Within HSE06, substitutional Mo on the Hf site (Mo$_{Hf}$) in m-hafnium oxide (charge -1, spin 3/2, about C1 symmetry, nucleus: O with 3 Hf at 2.08 to 2.13 Å, 2.69 Å from the atom with the most spin) is found to have a principal ¹⁷O hyperfine value (smallest in size) of -9.32 MHz, a principal ¹⁷O hyperfine value (middle in size) of -9.59 MHz, a principal ¹⁷O hyperfine value (largest in size) of -15.0 MHz and a core-polarization part of the isotropic ¹⁷O hyperfine coupling of 1.29 MHz.
An I atom (bonded to Ti, and to 2 Ru of the surface; one of 3 alike) of intact adsorbed TiI4 on bare RuAl(110) (coverage 1.00 per nm²) was studied in PBEsol ΔSCF on r2SCAN+rVV10 geometries (remark: not checked against measurements; partly dissociated, with a bond stretched by over 18%; at best metastable, as a reacted form is lower), where its core-level I 3d5/2 binding-energy shift (relative to I bonded to Ti in gaseous titanium tetraiodide, after adding the adsorbate-free surface's work function) equals -1.35 eV.
Within optB88-vdW//rev-vdW-DF2, an adlayer of OH on Si-terminated HfSi(210) (axes b < c < a) (1.07 nm² cell) (remark: not checked against measurements) is found to have a mean formation energy per adsorbate (0.9 per nm², against H2O(g) and H2(g)) of -1.38 eV, a mean formation energy per adsorbate (3.7 per nm², against H2O(g) and H2(g)) of -1.35 eV, a mean formation energy per adsorbate (7.5 per nm², against H2O(g) and H2(g)) of -1.21 eV and a mean formation energy per adsorbate (9.4 per nm², against H2O(g) and H2(g)) of -1.12 eV.
Within HSE06 on r2SCAN geometries, an O atom (bonded to 1 Ga and 2 Zn at 1.83 to 1.98 Å) in InGaZnO$_{4}$ quenched into the amorphous state at 3 K ps⁻¹ (quenched, defect-free, sample ID 8) (remark: such values missed their lab check; a learned potential made the glass) is found to have a quadrupole coupling C_Q of ¹⁷O of 5.92 MHz.
Within LAK on r2SCAN geometries, a Ga atom (bonded to 5 O; 3.79 Å from the defect) at an O vacancy (charge 0; the missing O was bonded to 1 In, 2 Ga and 1 Zn; nearest metals In at 1.4 Å, Ga at 1.8 Å, Zn at 2.5 Å, Ga at 2.5 Å and Ga at 3.5 Å) in amorphous In-Ga-Zn oxide (In:Ga:Zn = 1:2:1) (remark: such values missed their lab check; a learned potential made the glass) is found to have a quadrupole coupling C_Q of ⁷¹Ga of -10.1 MHz.
Within RPBE//r2SCAN+rVV10, the reaction Hf* + F* + H(Me2amd)(g) → Hf(Me2amd)* + HF(g) (Me2amd = N,N'-dimethylacetamidinate) at the added Hf atom (originally bonded to 6 F) on HfF$_{4}$(100) plus one HfF$_{4}$ unit (1.52 nm^2 surface supercell) (remark: not checked against measurements) is found to have a reaction energy of the ligand's uptake of 0.23 eV.
Within r²SCAN, ZrO$_{2}$:Ba (3.12 cat%) in the monoclinic P21/c phase with compensating V_O on 1.56% of sites (epitaxially strained to the (001) plane of the polar phase at 0% biaxial strain, in its own lowest-energy orientation, single Zr$_{31}$BaO$_{63}$ SQS) (remark: not checked against measurements) is found to have an energy relative to the polar Pca21 film of -29.4 meV per formula unit.
perovskite SrTiO3 with 4 Ba for Sr in 8 formula units (one quasi-random cell, (001) film at +3% biaxial strain, space group Ama2, pseudocubic axes a ≤ b) was studied in r2SCAN+rVV10 (remark: not checked against measurements; for one orientation of the dopants; the cell is polar, so this may be a frozen ferroelectric's response; omits the quantum motion that keeps real SrTiO3 non-polar; includes local shifts around the defects), where its ionic polarization from formal charges equals 31.6 μC/cm².
Within transition-state theory on r2SCAN+rVV10, RuO4 adsorbed on a full inhibitor layer of butanoic acid (bound by nPrCOOH + OH* → C4H7O2* + H2O; 3.4 per nm²) on amorphous SiO2 with 4.1 OH per nm² (1.45 nm² cell) (remark: not checked against measurements; one patch of a glass that a learned potential made; the slab has a lower form; with estimated vibrations) is found to have a Arrhenius activation energy of molecular desorption (250 °C) of 0.45 eV, a log10 of the prefactor of molecular desorption in s⁻¹ (250 °C) of 15.4, a log10 of the rate constant of molecular desorption in s⁻¹ (150 °C) of 10.0, a log10 of the rate constant of molecular desorption in s⁻¹ (250 °C) of 11.0 and a log10 of the rate constant of molecular desorption in s⁻¹ (350 °C) of 11.7.
A pair made of the C self-interstitial and substitutional As on the Si site (C$_{i}$–As$_{Si}$) in 4H-silicon carbide (space group P6$_{3}$mc, no. 186) (4H polytype, charge 0, spin 1/2, on the hexagonal site of Si, about Cs symmetry, nucleus: C with 3 Si at 1.87 to 1.90 Å and 1 As at 1.90 Å, 3.0 Å from the atom with the most spin, mean of 2 alike) was studied in r2SCAN on HSE06 geometries, where its net spin on the atom (in its Voronoi cell) equals 0.030 electrons.
The etch step *Al + *OH + HBr(g) → *Al-Br + H2O(g) (HBr turning OH into H2O) on amorphous Al$_{2}$O$_{3}$ with an OH coverage of 7.2 nm⁻² (1.11 nm^2 surface supercell) was studied in r2SCAN+rVV10 (remark: one patch of a glass that a learned potential made; other bonds change too; the saddle covers only a later part of the step; the surface is metastable, as it has a lower form), where its Bader charge of the reacting Al atom at the transition state equals 2.58 e, its Bader charge of the reacting O atom at the transition state equals -1.37 e, its Bader charge of the reacting Br atom at the transition state equals -0.78 e and its Bader charge of the reacting H atom at the transition state equals 0.62 e.
Substitutional Y on the Ge site (Y$_{Ge}$) in cristobalite-like germanium diselenide (space group I$\bar{4}$2d, no. 122) was studied in HSE06, where its distance from the Y atom to its nearest neighbour, Se (charge +1) equals 2.69 Å, its displacement of the Y atom from the lattice site (charge +1) equals 1.89 Å, its distance from the Y atom to its nearest neighbour, Se (charge -1) equals 2.70 Å and its displacement of the Y atom from the lattice site (charge -1) equals 0.02 Å.
Mo on Ga's site in zinc-blende GaAs (space group F-43m) (charge -1, no free-carrier scattering, 1e20 defects/cm³) was studied in HSE06 (partly with r2SCAN force constants) + T-matrix and Boltzmann transport (remark: the same calculation in r2SCAN missed its lab check on dopants that give free carriers; the defect's scattering is probably a little low; the change in the bonds probably reaches beyond the atoms calculated; from a small supercell, whose images affect the defect strongly), where its mean phonon-defect scattering rate from the force-constant change alone (0.5 THz) equals 0.011 ns⁻¹, its mean phonon-defect scattering rate from the force-constant change alone (1 THz) equals 0.17 ns⁻¹, its mean phonon-defect scattering rate from the force-constant change alone (1.5 THz) equals 1.1 ns⁻¹, its mean phonon-defect scattering rate from the force-constant change alone (2 THz) equals 11 ns⁻¹, its mean phonon-defect scattering rate from the force-constant change alone (3 THz) equals 14 ns⁻¹ and its mean phonon-defect scattering rate from the force-constant change alone (4 THz) equals 3.3 ns⁻¹.
Within r2SCAN with HSE06 band edges, Pd on Ge's site in diamond-cubic Ge (space group Fd-3m) (remark: an unsure finite-size correction; spin-orbit coupling matters here, and is left out; less sure for a partly filled d or f shell; a charge may not be stable; this method missed its lab check) is found to have a transition level above valence band (-1/-2) of 0.76 eV and a transition level below conduction band (-1/-2) of 0.00 eV.
Within r²SCAN, O interstitial solute at the Sigma 3 (111) symmetric tilt grain boundary with [1$\bar{1}$0] tilt axis in CsCl-type RhAl (solute concentration at the boundary of 1 atom/0.61 nm²) (remark: not checked against measurements) is found to have a segregation energy from an interstitial site in bulk RhAl (negative if bound) (most stable site) of -1.27 eV.
Sc on Al's site paired with interstitial Al in ScAl (space group Pm-3m) (lowest such form found) was studied in PBEsol + dilute-defect thermodynamics with r2SCAN vibrations (remark: not checked against measurements), where its log10 of the equilibrium concentration per lattice site at 400 °C (stoichiometric crystal) equals -24.6, its log10 of the equilibrium concentration per lattice site at 400 °C (0.2 at.% excess Al) equals -26.4 and its log10 of the equilibrium concentration per lattice site at 400 °C (0.2 at.% excess Sc) equals -22.9.
A C atom (bonded to 3 H, and to 3 Ru of the surface) of intact adsorbed CH3 on Ru(0001)-p(2×2)-O (θ = 1/4, hcp sites) (θ = 0.99 nm⁻²) was studied in r2SCAN+rVV10, where its shortest bond length C-H equals 1.10 Å, its longest bond length C-H equals 1.14 Å, its shortest bond length C-Ru (to the surface) equals 2.29 Å, its longest bond length C-Ru (to the surface) equals 2.34 Å and its height above the adsorbate-free surface's top heavy atom equals 0.6 Å.
Mo(NH$_{2}$)Cl$_{5}$* rearrangement to Mo(HCl)(NH)Cl$_{4}$* over Mo/N-terminated β-Mo$_{2}$N(001) was studied in harmonic transition-state theory on r2SCAN+rVV10//rev-vdW-DF2 (remark: the same calculation in rev-vdW-DF2 missed its lab check on barriers; may include the slab's own magnetism; only an estimate, as no saddle converged; further bonds break past the saddle), where its log10 of the forward rate constant in s⁻¹ (200 °C) equals -1.6, its log10 of the forward rate constant in s⁻¹ (300 °C) equals 1.1, its log10 of the forward rate constant in s⁻¹ (400 °C) equals 3.0 and its log10 of the backward rate constant in s⁻¹ (300 °C) equals 4.3.
the gas-phase dissociative electron attachment e⁻ + MgCpH → MgH⁻ + Cp was studied in PBE0-D3(BJ)//ωB97X-D3(BJ) (remark: not checked against measurements), where its thermochemical threshold energy at 0 K equals 2.75 eV.
O-vacancy defect in an a-In-Zn-O film composition of In:Zn = 1:3 (atomic) (153-atom supercell, sample 7) was studied in HISS (remark: a learned potential made the glass; not checked against measurements), where its transition level below conduction band (+2/0, between each charge's most stable site) equals -0.03 eV.
Within ωB97M(2)//PBE0-D3(BJ), the gas-phase reaction Ti(NEt2)4 + H2O → Ti(NEt2)3(OH) + HNEt2 (remark: not checked against measurements) is found to have a reaction enthalpy at 298 K of -62.4 kJ/mol.
Within ωB97M-V//PBE0-D3(BJ), gaseous Mo(EtCp)(CO)2(NO) is found to have a ground-state spin multiplicity of 1.
A Zn atom (in C2H5Zn; bonded to C, and to 3 Al of the surface) of reacted ZnEt2 (split into C2H5Zn (on Al) and C2H5 (on Al)) on bare Al(111) (coverage 0.91 per nm²) was studied in RPBE ΔSCF on r2SCAN+rVV10 geometries (remark: not checked against measurements; other products may be lower), where its core-level Zn 2p3/2 binding-energy shift (relative to Zn bonded to 2 C in gaseous ZnEt2, after adding the adsorbate-free surface's work function) equals -2.91 eV.
Within r2SCAN+rVV10, an N atom (in N2; bonded to N) of reacted N2O (split into N2 (on Ir) and O (on Ir)) on Ir(111)-(2×2)-O (θ = 1/4, fcc sites) (θ = 0.98 nm⁻²) (remark: other products may be lower) is found to have a bond length N-N of 1.11 Å and a height above the adsorbate-free surface's top heavy atom of 1.9 Å.
The 30° Shockley partial in ZnTe (space group F-43m) (Burgers vector 1/6⟨112⟩, line along ⟨110⟩, glide plane (111), core structure: glide set, unreconstructed, dipole array with cores 20 Å apart) was studied in r²SCAN (remark: not checked against measurements), where its smallest bond angle (at the Te core) equals 85 degrees, its largest bond angle (at the Te core) equals 134 degrees, its lowest change in an atom's Voronoi volume from the bulk (at the Te core) equals -2.5 % and its highest change in an atom's Voronoi volume from the bulk (at the Te core) equals 10.7 %.
A vacant N site (Va$_{N}$) in disilicon dinitride oxide (space group Cmc2$_{1}$, no. 36) (net magnetization 0 μB (q = +1), 1 μB (q = 0)) was studied in HISS (remark: the same atoms are lower as another defect; this method missed its lab check), where its transition level above valence band (+1/0) equals 3.51 eV and its transition level below conduction band (+1/0) equals 3.92 eV.
the Al(N(CH$_{3}$)$_{2}$)3Cl adsorbate on the (110) face of IrAl terminated by aluminum and iridium was studied in rev-vdW-DF2 (remark: this method missed its lab check), where its formation energy (against Al(s), CH4(g), NH3(g), HCl(g) and H2(g)) equals 1.10 eV.
A Zn atom (bonded to 4 O; 3.77 Å from the defect) at interstitial H (charge +1; as a hydroxyl; nearest metals Zn at 2.5 Å, In at 2.5 Å, In at 2.7 Å, In at 2.7 Å and In at 2.8 Å) in indium zinc oxide (amorphous, 1 In per 2 Zn) was studied in r²SCAN (remark: not checked against measurements; a learned potential made the glass; without the cell's charged background, about 0.2 eV higher per unit of positive charge; with the core hole its sign may differ), where its initial-state Zn 1s binding-energy shift (relative to its element's mean in the defect-free film) equals 0.38 eV and its initial-state Zn 1s binding-energy shift (relative to the same atom without the defect) equals 0.25 eV.
Within ωB97M-V without VV10//ωB97X-D3(BJ), gaseous GeH2(C2H4) (name: (ethylene)dihydridogermanium) (remark: not checked against measurements) is found to have a mean static electronic polarizability of 10.3 Å³.
An O atom (bonded to 1 In, 1 Ga and 2 Zn at 1.93 to 2.10 Å) in amorphous In-Ga-Zn-O (In:Ga:Zn = 1:3:6) (quenched, defect-free, sample ID 2) was studied in r2SCAN with semicore states (remark: such values missed their lab check; a learned potential made the glass), where its quadrupole coupling C_Q of ¹⁷O equals -2.51 MHz.
Within PBE0-D3(BJ)//ωB97X-D3(BJ), the gas-phase dissociative electron attachment e⁻ + SiCl2(OSiMe3) → SiCl2⁻ + OSiMe3 (remark: not checked against measurements) is found to have a thermochemical threshold energy at 0 K of 2.60 eV.
the formation of InBr(OH)$_{2}$(H$_{2}$O) and In(OH)$_{3}$(H$_{2}$O) from HBr and In(OH)$_{2}$(OIn(OH)$_{2}$(H$_{2}$O))(H$_{2}$O) in aqueous solution (undissociated species, c = 1 mol/L, pure H2O as implicit solvent only) was studied in DLPNO-CCSD(T)/CBS//B3LYP-D4 plus ωB97M-V/SMD solvation (remark: checked against only a few measurements), where its Gibbs energy of reaction at 25 °C equals -73.2 kJ/mol.